First-principles data

r2SCAN+rVV10 gives CaV2O6 (C2/m) a volume of 13 Å³ per atom.

r2SCAN+U gives MgNi4O8 (R-3m) a volume of 10 Å³ per atom.